Relaxed structures from a DFT study of interstitial H near the interface of amorphous Al2O3 on SnO(001)

They can include metastable forms and reference structures, such as a clean host or a free molecule. Learned potentials proposed many of the starting structures, and made any amorphous part.

A periodic cell (Al50HO123Sn48, charge +1), relaxed in HSE06+D3(BJ):
222
Lattice="10.7281 0 0 0 10.7281 0 0 0 28.4067" pbc="T T T"
Sn 7.106 1.943 1.708
Sn 1.759 2.04 1.744
Sn 4.55 4.631 1.694
Sn 9.956 4.706 1.682
Sn 7.174 7.346 1.685
Sn 9.715 10.093 1.714
Sn 1.834 7.471 1.871
Sn 4.308 10.007 1.897
O 8.56 3.326 2.732
O 0.315 0.74 2.84
O 8.62 6.012 2.822
O 3.244 6.066 2.795
O 5.721 8.624 2.828
O 5.666 0.577 2.878
O 5.877 3.256 2.93
O 3.199 3.365 2.909
O 5.934 5.941 2.851
O 0.586 6.119 2.89
O 8.417 8.696 2.905
O 0.365 8.796 2.864
O 2.981 0.684 2.975
O 8.345 0.658 2.958
O 0.504 3.423 2.968
O 3.045 8.716 3.148
Sn 9.785 2.046 4.011
Sn 7.261 4.635 3.969
Sn 1.879 4.716 4.035
Sn 9.828 7.382 4.009
Sn 7.066 10.003 4.038
Sn 4.452 2 4.065
Sn 4.537 7.279 4.051
Sn 1.628 10.123 4.103
Sn 7.142 1.905 6.512
Sn 1.78 1.951 6.521
Sn 4.575 4.594 6.516
Sn 9.939 4.615 6.506
Sn 1.835 7.315 6.516
Sn 7.2 7.273 6.512
Sn 4.397 9.957 6.521
Sn 9.758 9.974 6.518
O 0.364 0.606 7.614
O 5.725 0.551 7.631
O 8.57 3.25 7.59
O 3.205 3.272 7.632
O 8.614 5.935 7.636
O 3.25 5.956 7.616
O 5.775 8.599 7.605
O 0.405 8.652 7.617
O 3.04 0.59 7.678
O 8.404 0.571 7.702
O 5.887 3.235 7.714
O 0.515 3.288 7.721
O 5.937 5.917 7.681
O 0.575 5.97 7.672
O 3.098 8.633 7.745
O 8.459 8.612 7.714
Sn 4.466 1.905 8.795
Sn 9.826 1.921 8.78
Sn 1.896 4.621 8.788
Sn 7.263 4.58 8.783
Sn 4.522 7.269 8.79
Sn 9.883 7.283 8.791
Sn 7.08 9.944 8.795
Sn 1.718 9.98 8.792
Sn 1.807 1.824 11.234
Sn 9.974 4.458 11.22
Sn 7.145 1.832 11.291
Sn 4.653 4.529 11.258
Sn 1.938 7.227 11.261
Sn 7.174 7.23 11.274
Sn 4.404 9.896 11.32
Sn 9.755 9.926 11.257
O 0.345 0.516 12.331
O 3.265 3.171 12.302
O 8.686 5.844 12.334
O 0.405 8.539 12.345
O 5.715 0.509 12.437
O 8.61 3.159 12.35
O 0.643 5.87 12.4
O 3.315 5.864 12.372
O 5.802 8.568 12.406
O 3.026 0.513 12.473
O 8.383 0.46 12.463
O 0.57 3.178 12.453
O 5.926 3.191 12.519
O 6.006 5.868 12.46
O 8.484 8.493 12.56
O 3.106 8.55 12.562
Sn 9.929 7.165 13.322
Sn 1.986 4.475 13.486
Sn 9.865 1.85 13.576
Sn 4.464 1.863 13.603
Sn 7.308 4.508 13.582
Sn 4.547 7.194 13.637
Sn 1.708 9.924 13.601
Sn 7.077 9.899 13.61
O 10.498 4.561 15.623
Al 10.405 6.524 15.851
O 1.504 6.269 16.084
O 3.059 8.82 16.449
Al 1.38 4.538 16.514
O 0.083 8.2 16.675
O 8.938 6.054 16.887
Al 1.855 7.736 16.958
O 2.58 3.505 17.089
Al 9.539 4.387 17.085
O 8.873 0.058 17.323
O 0.547 1.63 17.336
O 8.631 2.99 17.595
Al 9.846 9.297 17.633
Al 3.837 9.803 17.607
O 5.81 4.057 17.69
Al 2.161 2.024 17.844
O 3.354 0.716 17.945
Al 9.679 1.536 17.878
O 8.28 8.553 17.949
O 5.628 9.428 17.986
O 0.276 4.71 18.061
Al 7.31 10.235 18.173
Al 8.332 6.856 18.32
Al 6.959 2.997 18.384
O 4.36 6.707 18.505
O 6.69 1.256 18.702
O 1.705 7.126 18.68
O 6.752 6.646 18.915
Al 5.728 5.156 19.029
Al 5.533 7.92 18.967
O 3.025 9.326 19.127
O 10.677 9.429 19.218
Al 0.485 5.923 19.337
O 9.449 6.243 19.547
O 9.573 1.251 19.605
O 2.158 1.958 19.722
Al 3.224 6.175 19.691
Al 2.989 0.289 19.829
O 7.076 4.094 19.827
Al 1.535 8.602 19.927
O 7.652 10.141 19.958
O 1.858 5.057 20.248
O 4.536 5.141 20.425
Al 9.513 10.147 20.428
Al 6.394 0.791 20.458
O 4.536 0.592 20.662
O 5.675 8.412 20.694
Al 2.089 3.332 20.833
O 0.5 7.234 20.832
Al 9.988 2.047 21.063
O 2.989 7.358 21.052
O 1.857 9.988 21.1
Al 9.362 6.812 21.261
O 8.928 8.55 21.302
O 6.216 2.298 21.424
Al 7.203 9.045 21.521
O 0.535 3.141 21.605
Al 7.225 3.845 21.577
O 10.073 0.436 21.823
O 8.837 3.143 21.84
O 3.551 3.171 21.818
O 7.934 5.877 21.899
Al 4.476 7.934 21.913
Al 4.602 1.786 21.98
Al 1.609 6.476 22.051
O 6.844 10.706 22.098
Al 4.353 4.839 22.221
O 10.579 5.646 22.581
O 5.002 6.489 22.702
Al 2.107 9.482 22.75
O 2.641 5.284 22.913
Al 10.091 3.781 22.984
O 6.044 4.339 22.989
O 3.862 9.216 22.959
Al 6.745 6.363 23.115
O 6.89 8.253 23.073
O 1.518 7.84 23.233
H 10.322 6.043 23.437
Al 10.508 0.543 23.541
Al 7.377 0.604 23.618
O 4.385 1.064 23.562
O 1.364 10.594 23.846
O 10.526 2.258 23.929
O 7.295 2.264 24.117
O 8.945 10.671 24.105
O 9.14 4.366 24.36
Al 4.667 9.96 24.367
O 4.012 3.653 24.633
Al 2.666 4.796 24.647
Al 5.869 3.337 24.675
O 7.181 6.626 24.813
O 6.417 10.382 24.818
Al 1.483 7.426 24.942
Al 6.932 8.432 24.882
Al 3.744 1.798 25.106
O 1.082 4.263 25.222
O 5.142 8.38 25.227
O 10.654 6.677 25.314
O 2.901 6.407 25.417
Al 8.37 2.934 25.467
Al 0.496 2.49 25.593
O 3.615 10.598 25.644
O 2.105 1.806 25.705
Al 10.1 4.968 25.743
O 1.449 8.881 25.811
Al 1.698 10.695 25.832
O 5.307 2.022 25.883
O 6.989 4.011 25.89
Al 9.094 10.575 25.892
O 10.694 0.558 25.955
O 8.486 8.838 25.985
Al 7.09 5.699 26.315
Al 4.341 7.196 26.296
Al 6.316 0.719 26.426
O 8.023 1.167 26.397
O 9.856 3.268 26.456
Al 9.612 7.521 26.594
O 8.812 5.937 26.809
O 5.579 6.213 26.953
O 3.446 8.217 27.429
Al 3.891 9.974 27.434
Al 1.621 8.641 27.62
O 5.541 10.469 27.573
O 2.128 10.372 27.683
O 10.713 8.044 27.806

A periodic cell (Al50HO123Sn48, net moment 1 μB), relaxed in HSE06+D3(BJ):
222
Lattice="10.7281 0 0 0 10.7281 0 0 0 28.4067" pbc="T T T"
Sn 7.101 1.942 1.721
Sn 4.548 4.616 1.71
Sn 9.954 4.713 1.693
Sn 7.166 7.351 1.698
Sn 9.709 10.097 1.714
Sn 1.756 2.026 1.755
Sn 1.833 7.452 1.871
Sn 4.305 9.988 1.893
O 8.559 3.341 2.747
O 3.245 6.036 2.82
O 8.617 6.027 2.839
O 5.66 0.568 2.889
O 0.309 0.74 2.863
O 3.197 3.343 2.929
O 5.932 5.933 2.861
O 0.584 6.118 2.923
O 5.718 8.613 2.859
O 8.411 8.711 2.921
O 0.358 8.797 2.86
O 2.973 0.665 2.994
O 8.335 0.677 2.99
O 5.875 3.249 2.96
O 0.502 3.422 2.977
O 3.036 8.689 3.172
Sn 9.78 2.05 4.023
Sn 7.259 4.638 3.981
Sn 1.877 4.704 4.049
Sn 9.826 7.393 4.017
Sn 4.447 1.981 4.077
Sn 4.527 7.27 4.067
Sn 7.059 10.008 4.052
Sn 1.622 10.107 4.109
Sn 1.776 1.946 6.533
Sn 7.137 1.908 6.526
Sn 4.57 4.587 6.529
Sn 9.934 4.621 6.519
Sn 1.828 7.311 6.529
Sn 7.193 7.277 6.525
Sn 4.391 9.95 6.534
Sn 9.751 9.98 6.53
O 5.719 0.548 7.641
O 0.358 0.609 7.632
O 3.201 3.263 7.649
O 8.567 3.258 7.605
O 3.245 5.947 7.63
O 5.767 8.597 7.625
O 0.396 8.654 7.627
O 3.034 0.581 7.693
O 8.398 0.58 7.722
O 5.883 3.232 7.734
O 0.512 3.291 7.731
O 5.931 5.914 7.692
O 8.608 5.944 7.651
O 0.57 5.973 7.693
O 8.451 8.62 7.729
O 3.089 8.624 7.762
Sn 4.462 1.899 8.811
Sn 9.822 1.927 8.796
Sn 1.89 4.618 8.803
Sn 7.258 4.583 8.799
Sn 4.514 7.263 8.806
Sn 9.876 7.289 8.806
Sn 7.073 9.948 8.811
Sn 1.711 9.977 8.809
Sn 1.8 1.823 11.25
Sn 9.965 4.467 11.234
Sn 7.139 1.833 11.311
Sn 4.646 4.529 11.271
Sn 1.923 7.235 11.28
Sn 7.165 7.232 11.294
Sn 4.391 9.894 11.343
Sn 9.746 9.928 11.282
O 0.337 0.522 12.346
O 3.261 3.168 12.307
O 8.675 5.851 12.346
O 5.705 0.51 12.448
O 8.604 3.166 12.363
O 0.629 5.877 12.406
O 3.308 5.87 12.371
O 0.391 8.544 12.368
O 5.787 8.566 12.425
O 3.017 0.512 12.491
O 8.373 0.464 12.483
O 0.562 3.182 12.456
O 5.921 3.19 12.533
O 5.998 5.865 12.47
O 8.471 8.497 12.577
O 3.091 8.551 12.588
Sn 9.917 7.166 13.352
Sn 1.976 4.481 13.502
Sn 4.454 1.869 13.621
Sn 9.863 1.862 13.597
Sn 7.3 4.512 13.602
Sn 1.699 9.928 13.632
Sn 7.065 9.901 13.63
Sn 4.532 7.189 13.657
O 10.485 4.564 15.644
Al 10.403 6.523 15.889
O 1.508 6.261 16.073
O 3.076 8.801 16.424
Al 1.364 4.54 16.551
O 0.098 8.203 16.663
O 8.947 6.064 16.93
O 2.574 3.469 17.015
Al 1.872 7.724 16.96
Al 9.538 4.393 17.125
O 8.88 0.048 17.312
O 0.549 1.611 17.323
O 8.639 2.98 17.598
Al 9.865 9.295 17.642
Al 3.858 9.784 17.588
O 5.814 4.042 17.678
Al 2.174 2 17.812
O 3.375 0.699 17.892
Al 9.687 1.522 17.893
O 8.307 8.545 17.97
O 5.647 9.408 17.973
O 0.289 4.717 18.074
Al 7.327 10.22 18.183
Al 6.962 2.983 18.386
Al 8.361 6.856 18.393
O 4.365 6.693 18.492
O 6.703 1.241 18.698
O 1.721 7.114 18.659
O 6.756 6.639 18.91
Al 5.736 5.147 19.021
Al 5.534 7.906 18.97
O 3.05 9.32 19.106
O 10.703 9.437 19.208
Al 0.495 5.928 19.383
O 9.577 1.233 19.61
O 9.458 6.202 19.598
O 2.203 1.95 19.673
Al 3.232 6.171 19.697
Al 3.01 0.282 19.816
O 7.075 4.085 19.811
Al 1.574 8.586 19.932
O 7.662 10.127 19.964
O 1.89 5.026 20.199
O 4.559 5.148 20.424
Al 9.525 10.092 20.44
Al 6.417 0.784 20.463
O 4.556 0.595 20.645
O 5.673 8.399 20.695
Al 2.093 3.313 20.802
O 0.541 7.293 20.788
O 2.99 7.361 21.036
Al 9.98 2.021 21.081
O 1.887 10.002 21.084
O 8.915 8.48 21.272
O 6.242 2.296 21.421
Al 9.411 6.695 21.375
Al 7.21 9.014 21.518
O 0.568 3.056 21.581
Al 7.243 3.885 21.573
O 10.055 0.398 21.829
O 3.557 3.17 21.793
O 8.844 3.15 21.818
O 7.865 5.804 21.898
Al 4.457 7.921 21.905
Al 4.62 1.799 21.959
Al 1.488 6.427 22.069
O 6.842 10.683 22.097
Al 4.337 4.842 22.212
O 10.588 5.577 22.327
O 4.984 6.488 22.715
Al 2.094 9.473 22.735
Al 10.108 3.904 22.906
O 2.631 5.287 22.894
O 6.006 4.319 22.998
O 3.853 9.213 22.955
Al 6.722 6.349 23.126
O 6.884 8.241 23.078
O 1.504 7.837 23.23
Al 10.495 0.566 23.543
O 4.387 1.075 23.544
H 9.492 7.72 23.524
Al 7.372 0.608 23.605
O 1.355 10.601 23.829
O 10.489 2.291 23.902
O 7.287 2.264 24.113
O 8.932 10.675 24.105
O 9.124 4.398 24.325
Al 4.664 9.974 24.341
O 3.993 3.66 24.635
Al 2.659 4.816 24.619
Al 5.857 3.343 24.66
O 7.135 6.627 24.828
O 6.408 10.39 24.812
Al 1.466 7.434 24.935
Al 6.926 8.434 24.884
Al 3.73 1.82 25.078
O 1.076 4.286 25.181
O 5.133 8.404 25.247
Al 8.387 2.988 25.398
O 2.901 6.422 25.405
Al 0.485 2.535 25.541
O 10.697 6.701 25.471
O 3.597 10.608 25.613
O 2.087 1.821 25.674
Al 10.094 5.014 25.684
O 1.435 8.901 25.802
Al 1.678 10.717 25.788
O 10.68 0.57 25.93
O 5.29 2.03 25.871
O 6.98 4.022 25.876
Al 9.079 10.587 25.887
O 8.472 8.848 26.008
Al 7.066 5.705 26.325
Al 4.325 7.202 26.292
Al 6.309 0.733 26.412
O 8.012 1.165 26.412
O 9.852 3.308 26.424
Al 9.602 7.541 26.656
O 8.773 5.967 26.832
O 5.555 6.222 26.98
O 3.423 8.233 27.425
Al 3.875 9.987 27.369
Al 1.599 8.684 27.593
O 5.507 10.509 27.576
O 2.129 10.401 27.67
O 10.681 8.143 27.871

A periodic cell (Al50HO123Sn48, charge -1), relaxed in HSE06+D3(BJ):
222
Lattice="10.7281 0 0 0 10.7281 0 0 0 28.4067" pbc="T T T"
Sn 7.131 1.95 1.724
Sn 4.576 4.613 1.72
Sn 9.986 4.731 1.703
Sn 7.19 7.364 1.708
Sn 9.744 10.101 1.718
Sn 1.789 2.016 1.761
Sn 1.857 7.444 1.883
Sn 4.338 9.975 1.888
O 8.591 3.363 2.756
O 3.271 6.019 2.841
O 5.692 0.569 2.888
O 0.34 0.744 2.88
O 3.228 3.329 2.944
O 5.957 5.934 2.869
O 8.643 6.047 2.852
O 5.749 8.612 2.893
O 8.438 8.731 2.937
O 0.385 8.801 2.874
O 3.003 0.654 3.006
O 8.365 0.698 3.002
O 5.908 3.25 2.978
O 0.535 3.426 2.98
O 0.608 6.12 2.959
O 3.059 8.671 3.196
Sn 9.811 2.062 4.029
Sn 7.288 4.648 3.989
Sn 9.851 7.407 4.033
Sn 4.479 1.972 4.084
Sn 1.907 4.697 4.064
Sn 4.549 7.267 4.085
Sn 7.088 10.023 4.063
Sn 1.655 10.103 4.121
Sn 7.165 1.935 6.546
Sn 9.961 4.651 6.54
Sn 7.218 7.303 6.546
Sn 1.804 1.959 6.554
Sn 4.597 4.595 6.55
Sn 1.854 7.324 6.552
Sn 4.417 9.96 6.555
Sn 9.778 10.011 6.551
O 8.595 3.295 7.625
O 0.422 8.678 7.642
O 0.383 0.634 7.661
O 3.061 0.586 7.713
O 5.745 0.565 7.652
O 8.424 0.616 7.747
O 0.542 3.315 7.745
O 3.228 3.268 7.674
O 5.957 5.931 7.706
O 0.596 5.997 7.725
O 3.272 5.951 7.65
O 8.636 5.981 7.672
O 5.792 8.614 7.655
O 8.474 8.658 7.749
O 5.912 3.248 7.764
O 3.113 8.63 7.787
Sn 4.49 1.91 8.836
Sn 9.849 1.961 8.821
Sn 1.917 4.633 8.829
Sn 7.285 4.612 8.824
Sn 4.539 7.274 8.831
Sn 9.901 7.322 8.831
Sn 1.736 9.992 8.834
Sn 7.099 9.977 8.836
Sn 1.824 1.849 11.287
Sn 4.673 4.55 11.307
Sn 9.99 4.524 11.273
Sn 1.947 7.266 11.317
Sn 7.19 7.274 11.327
Sn 9.767 9.983 11.314
Sn 7.162 1.881 11.351
Sn 4.41 9.916 11.385
O 3.29 3.181 12.338
O 0.355 0.571 12.38
O 8.629 3.228 12.394
O 0.654 5.926 12.447
O 3.335 5.888 12.391
O 8.702 5.92 12.373
O 0.413 8.591 12.377
O 3.035 0.524 12.525
O 5.723 0.541 12.467
O 8.391 0.523 12.516
O 0.591 3.228 12.472
O 6.024 5.891 12.482
O 5.807 8.594 12.467
O 5.946 3.219 12.584
O 3.11 8.564 12.636
O 8.493 8.563 12.594
Sn 9.94 7.231 13.392
Sn 1.998 4.516 13.536
Sn 9.89 1.919 13.638
Sn 7.325 4.561 13.645
Sn 4.477 1.894 13.662
Sn 4.551 7.211 13.7
Sn 7.09 9.946 13.666
Sn 1.715 9.953 13.681
O 10.478 4.637 15.565
Al 10.406 6.599 15.938
O 1.506 6.291 16.063
O 3.075 8.789 16.383
Al 1.332 4.561 16.531
O 0.114 8.233 16.766
O 8.919 6.106 16.898
O 2.507 3.449 16.995
Al 9.476 4.42 17.009
Al 1.884 7.728 16.988
O 0.523 1.538 17.224
O 8.53 2.995 17.244
O 8.901 0.036 17.405
Al 3.881 9.764 17.547
O 5.813 4.017 17.66
Al 9.638 1.607 17.77
Al 2.113 1.963 17.785
Al 9.892 9.318 17.82
O 3.319 0.656 17.867
O 5.631 9.341 17.889
O 0.224 4.731 18.001
O 8.339 8.533 18.023
Al 7.315 10.193 18.212
Al 7.004 2.957 18.333
Al 8.341 6.847 18.4
O 4.357 6.613 18.49
O 6.668 1.229 18.635
O 1.741 7.036 18.655
O 6.736 6.624 18.906
Al 5.738 5.11 19.008
Al 5.489 7.883 18.969
O 3.115 9.252 19.071
O 0.069 9.364 19.346
O 9.385 1.939 19.403
Al 0.468 5.879 19.367
O 2.137 1.897 19.647
O 9.431 6.135 19.595
Al 3.23 6.061 19.688
Al 2.986 0.237 19.782
O 7.089 4.059 19.777
Al 1.732 8.454 19.937
O 7.357 10.022 19.946
O 1.847 4.951 20.177
Al 6.373 0.744 20.41
O 4.548 5.066 20.43
O 4.512 0.565 20.616
O 5.577 8.298 20.71
Al 2.027 3.236 20.807
O 0.532 7.252 20.791
Al 9.863 2.101 20.972
O 2.958 7.291 20.996
Al 10.155 9.502 21.039
O 1.923 9.941 21.05
O 8.817 8.307 21.298
O 6.194 2.266 21.377
Al 9.291 6.538 21.37
Al 7.134 9.014 21.451
O 0.506 3.029 21.609
Al 7.185 3.833 21.551
O 10.013 0.474 21.653
O 3.5 3.095 21.787
Al 4.593 1.743 21.941
O 8.772 3.132 21.905
O 7.762 5.719 21.896
Al 4.381 7.873 21.932
Al 1.424 6.343 22.09
O 6.78 10.666 22.115
Al 4.286 4.762 22.216
O 10.507 5.534 22.336
H 0.089 9.16 22.484
O 4.896 6.426 22.742
Al 1.926 9.396 22.741
Al 10.069 3.837 22.938
O 2.568 5.187 22.892
O 5.937 4.248 23.001
O 6.816 8.208 23.042
O 3.752 9.172 22.953
Al 6.64 6.328 23.111
O 1.585 7.687 23.277
Al 10.499 0.554 23.381
O 4.378 1.039 23.541
Al 7.369 0.582 23.585
O 1.363 10.649 23.84
O 10.461 2.238 23.934
O 8.962 10.673 24.049
O 7.261 2.225 24.131
Al 4.627 9.947 24.284
O 9.107 4.363 24.362
O 3.964 3.606 24.65
Al 2.626 4.748 24.628
Al 5.831 3.295 24.656
O 7.108 6.6 24.804
Al 6.896 8.412 24.843
O 6.4 10.343 24.794
Al 1.48 7.361 24.97
Al 3.709 1.776 25.078
O 1.049 4.231 25.216
O 5.103 8.374 25.236
Al 8.363 2.953 25.405
O 2.9 6.339 25.445
O 10.694 6.655 25.486
Al 0.449 2.459 25.576
O 3.582 10.57 25.593
O 2.078 1.793 25.707
Al 10.088 4.966 25.708
O 1.424 8.867 25.785
Al 9.094 10.563 25.835
Al 1.656 10.697 25.764
O 5.271 1.979 25.877
O 6.948 3.991 25.878
O 10.678 0.541 26.031
O 8.482 8.82 25.959
Al 7.057 5.679 26.303
Al 4.323 7.158 26.284
Al 6.298 0.673 26.381
O 8 1.11 26.394
O 9.821 3.265 26.456
Al 9.595 7.518 26.637
O 8.753 5.951 26.837
O 5.566 6.211 26.997
Al 3.872 9.938 27.311
O 3.407 8.188 27.418
Al 1.586 8.665 27.573
O 5.496 10.463 27.57
O 2.144 10.362 27.676
O 10.677 8.11 27.871

A periodic cell (Al50HO123Sn48, charge -1), relaxed in HSE06+D3(BJ):
222
Lattice="10.7281 0 0 0 10.7281 0 0 0 28.4067" pbc="T T T"
Sn 1.779 2.022 1.745
Sn 7.116 1.96 1.705
Sn 4.56 4.625 1.702
Sn 9.976 4.741 1.682
Sn 7.176 7.38 1.69
Sn 9.737 10.106 1.699
Sn 1.851 7.454 1.888
Sn 4.327 9.983 1.891
O 8.577 3.375 2.734
O 5.944 5.947 2.849
O 3.259 6.03 2.837
O 8.631 6.059 2.83
O 5.681 0.582 2.881
O 0.329 0.751 2.866
O 3.213 3.34 2.931
O 0.596 6.129 2.949
O 5.741 8.624 2.891
O 8.43 8.743 2.923
O 0.376 8.81 2.869
O 2.992 0.665 3.001
O 8.354 0.711 2.981
O 5.894 3.263 2.96
O 0.522 3.433 2.964
O 3.049 8.68 3.201
Sn 9.796 2.072 4.007
Sn 7.276 4.66 3.966
Sn 9.835 7.416 4.018
Sn 7.083 10.037 4.049
Sn 4.468 1.987 4.071
Sn 1.892 4.702 4.051
Sn 4.543 7.273 4.077
Sn 1.64 10.117 4.113
Sn 7.153 1.946 6.522
Sn 1.791 1.973 6.53
Sn 4.579 4.61 6.526
Sn 9.943 4.662 6.515
Sn 1.836 7.338 6.528
Sn 7.202 7.315 6.522
Sn 4.406 9.975 6.532
Sn 9.766 10.022 6.528
O 0.374 0.646 7.638
O 5.735 0.579 7.633
O 8.579 3.306 7.604
O 3.252 5.967 7.627
O 8.615 5.99 7.649
O 5.778 8.628 7.635
O 0.408 8.691 7.624
O 3.052 0.602 7.69
O 8.415 0.627 7.723
O 0.526 3.328 7.72
O 3.212 3.284 7.654
O 5.897 3.262 7.737
O 5.937 5.945 7.684
O 0.575 6.01 7.7
O 8.46 8.668 7.725
O 3.099 8.646 7.76
Sn 4.477 1.925 8.811
Sn 9.836 1.972 8.797
Sn 1.899 4.647 8.803
Sn 7.266 4.624 8.799
Sn 4.521 7.289 8.806
Sn 9.883 7.333 8.807
Sn 1.725 10.007 8.809
Sn 7.087 9.989 8.812
Sn 9.962 4.535 11.238
Sn 1.81 1.867 11.25
Sn 7.152 1.891 11.319
Sn 4.653 4.568 11.265
Sn 1.918 7.29 11.273
Sn 7.169 7.286 11.293
Sn 4.4 9.938 11.345
Sn 9.755 9.995 11.286
O 3.27 3.207 12.303
O 3.307 5.914 12.342
O 8.671 5.926 12.345
O 0.351 0.582 12.352
O 5.717 0.556 12.438
O 0.571 3.243 12.433
O 8.61 3.237 12.37
O 0.621 5.944 12.401
O 0.395 8.607 12.36
O 5.789 8.609 12.431
O 3.029 0.549 12.487
O 8.386 0.532 12.488
O 5.928 3.236 12.537
O 5.992 5.909 12.453
O 3.092 8.589 12.582
O 8.474 8.57 12.558
Sn 9.915 7.239 13.363
Sn 1.975 4.542 13.487
Sn 4.463 1.915 13.625
Sn 9.879 1.933 13.608
Sn 7.3 4.573 13.612
Sn 1.706 9.973 13.64
Sn 7.076 9.957 13.634
Sn 4.527 7.228 13.651
O 10.453 4.648 15.543
Al 10.366 6.607 15.916
O 1.476 6.321 16.025
O 3.031 8.798 16.434
Al 1.326 4.592 16.461
O 2.522 3.465 16.828
O 0.064 8.229 16.754
O 8.911 6.092 16.906
Al 9.493 4.415 17.017
Al 1.824 7.738 16.985
O 0.561 1.519 17.181
O 8.562 2.981 17.26
O 8.916 0.033 17.447
Al 2.154 2.002 17.646
Al 3.879 9.739 17.569
O 3.457 0.731 17.733
O 5.842 3.99 17.716
Al 9.688 1.595 17.781
Al 9.87 9.293 17.859
O 5.619 9.353 17.946
O 0.268 4.735 17.969
O 8.302 8.518 18.024
Al 7.33 10.197 18.253
Al 7.058 2.94 18.37
Al 8.36 6.833 18.418
O 4.348 6.726 18.503
O 6.709 1.225 18.694
O 1.739 7.075 18.658
O 6.76 6.587 18.938
Al 5.561 7.879 19.01
Al 5.806 5.066 19.073
O 3.01 9.477 19.154
O 9.491 1.979 19.407
Al 0.493 5.868 19.363
O 0.049 9.3 19.353
Al 3.22 0.489 19.547
O 2.244 1.987 19.531
O 9.449 6.094 19.591
Al 3.262 6.098 19.689
O 7.135 4.027 19.827
Al 1.697 8.465 19.955
O 7.39 10.007 19.979
O 1.899 4.948 20.138
O 4.581 5.091 20.425
Al 6.451 0.735 20.478
O 4.564 0.604 20.632
O 5.629 8.302 20.744
Al 2.079 3.257 20.785
O 0.532 7.157 20.814
Al 9.921 2.074 21
O 2.978 7.312 20.993
Al 10.336 9.472 21.171
O 8.906 8.287 21.327
O 1.514 9.648 21.278
O 6.255 2.253 21.443
Al 9.355 6.512 21.386
Al 7.225 8.997 21.489
O 0.584 2.994 21.607
Al 7.251 3.823 21.609
O 10.019 0.459 21.673
O 3.555 3.096 21.762
O 8.831 3.105 21.933
O 7.806 5.701 21.923
Al 4.401 7.877 21.932
Al 4.642 1.753 21.991
Al 1.431 6.298 22.125
Al 4.332 4.771 22.216
O 6.805 10.642 22.152
O 10.54 5.471 22.386
O 4.935 6.434 22.74
O 2.618 5.167 22.89
Al 1.92 9.305 22.925
H 10.543 9.261 22.888
Al 10.126 3.771 22.991
O 5.958 4.247 23.031
O 3.749 9.154 22.978
Al 6.679 6.324 23.132
O 6.881 8.194 23.078
O 1.563 7.606 23.348
Al 10.505 0.415 23.405
Al 7.368 0.57 23.629
O 4.396 1.021 23.572
O 10.501 2.152 23.939
O 1.431 10.651 23.93
O 8.936 10.687 24.129
O 7.251 2.211 24.17
Al 4.638 9.923 24.319
O 9.116 4.302 24.392
Al 2.64 4.709 24.627
Al 5.835 3.279 24.696
O 3.974 3.569 24.666
O 7.119 6.576 24.837
O 6.398 10.326 24.835
Al 6.919 8.393 24.877
Al 1.478 7.293 25.044
Al 3.715 1.745 25.119
O 1.048 4.194 25.173
O 5.113 8.341 25.25
Al 8.363 2.914 25.453
O 2.913 6.285 25.479
Al 0.459 2.405 25.58
O 10.694 6.604 25.559
O 3.604 10.545 25.636
Al 10.093 4.918 25.732
O 2.095 1.775 25.782
O 1.45 8.82 25.821
Al 1.67 10.672 25.824
O 5.271 1.962 25.924
O 6.955 3.965 25.921
Al 9.095 10.548 25.895
O 8.484 8.797 26.011
O 10.688 0.5 26.094
Al 7.062 5.654 26.335
Al 4.335 7.127 26.306
Al 6.299 0.655 26.421
O 7.999 1.103 26.45
O 9.848 3.226 26.482
Al 9.588 7.485 26.687
O 8.747 5.918 26.885
O 5.573 6.184 27.03
Al 3.889 9.903 27.349
O 3.426 8.153 27.446
Al 1.599 8.629 27.613
O 5.514 10.429 27.61
O 2.157 10.325 27.713
O 10.679 8.09 27.908
